monoclinic AgCd₂GaSe₄ [Cm], (010) facet, 8.4 Å film | hybrid DFT (HSE06) | E_vac − E_VBM: 6.10 eV
orthorhombic Ti₆VRh₅ [Cmmm], (010) facet, 12.9 Å film | hybrid DFT (HSE06) | work function φ: 4.46 eV
rhombohedral Ti₂Al₂Hf₂C₅ [R3̄m], neutral Hf-on-Al antisite defect, 33-atom cell | DFT (r2SCAN) | electronic DOS in a window of about ±0.4 eV centered on the Fermi energy: 0.296 states/eV per atom
ZrV2 [P63/mmc], Mo substituting for V (site 2 of 2), 1 in 24 | SOGGA (remark: doubtful: it includes the strain energy of another functional's geometry) | energy of substitution: -0.48 eV
Cr₃Pd₂, (110) surface slab, about 8 Å thick | hybrid DFT (HSE06) | electronic DOS in a window of about ±0.2 eV centered on the Fermi energy: 0.609 states/eV per atom
tetragonal Mg₁₂AuIn₃ [P4/mmm], neutral Mg monovacancy (site 5 of 5), 32-atom cell, from the pure elements | PET-OMat-S (machine-learned potential) | defect formation energy: 0.63 eV
cubic MgRuIrSn [F4̄3m] | PBEsol+DMFT | highest long-lived on-site d-electron moment in the paramagnetic (PM) phase: 0.080 Bohr magnetons | highest instantaneous on-site magnetic moment of the d electrons: 1.362 Bohr magnetons
orthorhombic Ta₃Mo [Pmma], (100) facet, 6.9 Å film | DFT (r2SCAN) | work function φ: 4.81 eV